Simulation summary

According to DFT (PBE), tetragonal MnCuAs has a theoretical density of 7.40 g cm⁻³, an energy relative to the most stable decomposition products of 114 meV atom⁻¹, an energy of cohesion of 3.52 eV per atom and a DOS(E<sub>F</sub>) of 0.26 per eV per atom.